First-principles data

NbAl₂Ga (space group I4̄m2) by MACE-MPA-0 (machine-learned potential) → energy of mixing from NbGa3 and NbAl3 in the I4/mmm structure -11.08 meV/atom